the aqueous conversion of [Hf(C6H5O2)(OH)(H2O)5]²⁺ (dodecahedral, singlet, ligand bound by 1 phenolic O and 1 phenolic OH, protonated at coordinated phenolic O) to [Hf(C6H4O2)(H2O)5]²⁺ (capped trigonal prismatic, singlet, ligand bound by 2 phenolic O) (balanced by liquid water; ligand, in any protonation state: catecholate) was studied in PBE0-D3(BJ)/SMD//B3LYP-D4 with no outer waters (remark: not checked against measurements), where its Gibbs energy change under standard-state conditions at 25 °C equals -16.1 kJ mol⁻¹.

Within ωB97M-V/SMD//B3LYP-D4 with no outer waters, the aqueous conversion of [Zn(C3H2O4)(OH)(H2O)3]⁻ (distorted trigonal bipyramidal, singlet, ligand bound by 1 carboxyl O) to [Zn(C3H2O4)(OH)(H2O)2]⁻ (tetrahedral, singlet, ligand bound by 1 carboxyl O) (balanced by liquid water; ligand, in any protonation state: malonate) (remark: not checked against measurements) is found to have a Gibbs energy change under standard-state conditions at 25 °C of -6.8 kJ mol⁻¹.

Within ωB97M-V/SMD//B3LYP-D4 with no outer waters, the aqueous conversion of [Bi(NH3)(OH)(H2O)5]²⁺ (distorted pentagonal bipyramidal, singlet) to [Bi(NH3)(OH)(H2O)3]²⁺ (square pyramidal, singlet) (atom balance closed with H2O(liq)) (remark: not checked against measurements) is found to have a Gibbs energy change under standard-state conditions at 25 °C of -9.9 kJ mol⁻¹.

Within LC-ωPBE-D3(BJ)/SMD//B3LYP-D4 with no outer waters, the aqueous conversion of [Ti(C2H4NO2)(OH)3(H2O)] (distorted octahedral, singlet, ligand bound by 1 O on N and 1 carbonyl O, protonated at amide N) to [Ti(C2H4NO2)(OH)3] (trigonal bipyramidal, singlet, ligand bound by 1 O on N and 1 carbonyl O, protonated at amide N) (balanced by liquid water; ligand, in any protonation state: acetohydroxamate) (remark: not checked against measurements) is found to have a Gibbs energy change under standard-state conditions at 25 °C of -6.8 kJ mol⁻¹.

the aqueous conversion of [Cu(C5HF6O2)(H2O)2] (distorted tetrahedral, singlet, ligand bound by 2 carbonyl O) to [Cu(C5HF6O2)(H2O)3] (seesaw, singlet, ligand bound by 1 carbonyl O) (balanced by liquid water; ligand, in any protonation state: hexafluoroacetylacetonate) was studied in ωB97M-V/SMD//B3LYP-D4 with no outer waters (remark: not checked against measurements), where its Gibbs energy change under standard-state conditions at 25 °C equals 22.6 kJ mol⁻¹.

Within LC-ωPBE-D3(BJ)/SMD//B3LYP-D4 with no outer waters, the aqueous conversion of [Sb(HPO4)(OH)2(H2O)]⁻ (seesaw, singlet, ligand bound by 1 phosphoryl O, protonated at phosphoryl O) to [Sb(H2PO4)(OH)3]⁻ (seesaw, singlet, ligand bound by 1 phosphoryl O, protonated at phosphoryl O ×2) (balanced by liquid water; ligand, in any protonation state: phosphate) (remark: not checked against measurements) is found to have a Gibbs energy change under standard-state conditions at 25 °C of -2.4 kJ mol⁻¹.

the aqueous conversion of [ZnCl(OH)(H2O)2] (distorted tetrahedral, singlet) to [ZnCl(OH)(H2O)] (trigonal planar, singlet) (atom balance closed with H2O(liq)) was studied in ωB97M-V/SMD//B3LYP-D4 with no outer waters (remark: not checked against measurements), where its Gibbs energy change under standard-state conditions at 25 °C equals 24.1 kJ mol⁻¹.

Within PBE0-D3(BJ)/SMD//B3LYP-D4 with no outer waters, the aqueous conversion of [Zn(CH3S)(H2O)4]⁺ (distorted trigonal bipyramidal, singlet, ligand bound by 1 thiol S) to [Zn(CH3S)(H2O)5]⁺ (octahedral, singlet, ligand bound by 1 thiol S) (balanced by liquid water; ligand, in any protonation state: methanethiolate) (remark: not checked against measurements) is found to have a Gibbs energy change under standard-state conditions at 25 °C of 10.0 kJ mol⁻¹.

Within ωB97M-V/SMD//B3LYP-D4 with no outer waters, the aqueous conversion of [Y(HO2)2(H2O)5]⁺ (distorted tricapped trigonal prismatic, singlet, ligand bound by 2 O and 2 OH, protonated at coordinated O ×2) to [Y(HO2)2(H2O)4]⁺ (dodecahedral, singlet, ligand bound by 2 O and 2 OH, protonated at coordinated O ×2) (balanced by liquid water; ligand, in any protonation state: peroxide) (remark: not checked against measurements) is found to have a Gibbs energy change under standard-state conditions at 25 °C of -11.3 kJ mol⁻¹.

the aqueous conversion of [Ni(C4H4O4)(H2O)5] (octahedral, triplet, ligand bound by 1 carboxyl O) to [Ni(C4H4O4)(H2O)4] (octahedral, triplet, ligand bound by 2 carboxyl O) (balanced by liquid water; ligand, in any protonation state: succinate) was studied in PBE0-D3(BJ)/SMD//B3LYP-D4 with no outer waters (remark: not checked against measurements), where its Gibbs energy change under standard-state conditions at 25 °C equals 10.9 kJ mol⁻¹.

Within ωB97M-V/SMD//B3LYP-D4 with no outer waters, the aqueous conversion of [Zn(NO3)(OH)(H2O)3] (distorted octahedral, singlet, ligand bound by 2 O) to [Zn(NO3)(OH)(H2O)4] (octahedral, singlet, ligand bound by 1 O) (balanced by liquid water; ligand, in any protonation state: nitrate) (remark: not checked against measurements) is found to have a Gibbs energy change under standard-state conditions at 25 °C of 8.7 kJ mol⁻¹.

the aqueous conversion of [Zn(C2H4O7P2)(H2O)3]²⁻ (distorted trigonal bipyramidal, singlet, ligand bound by 2 phosphoryl O, protonated at alcohol O) to [Zn(C2H5O7P2)(OH)(H2O)2]²⁻ (tetrahedral, singlet, ligand bound by 1 phosphoryl O, protonated at alcohol O and phosphoryl O) (balanced by liquid water; ligand, in any protonation state: 1-hydroxyethane-1,1-diphosphonate) was studied in PBE0-D3(BJ)/SMD//B3LYP-D4 with no outer waters (remark: not checked against measurements), where its Gibbs energy change under standard-state conditions at 25 °C equals 3.3 kJ mol⁻¹.